Simulation summary

At the DFT-PBEsol level, InGaO3 (space group R3c) (+3% biaxial strain in (0001), no Poisson relaxation) shows an electron effective mass of 0.14 electron masses. According to MACE-MPA-0 (machine-learned potential), HfNiSi4 (space group R-3m) has a lowest optical phonon at the zone centre (negative if imaginary) of 96.21 cm⁻¹.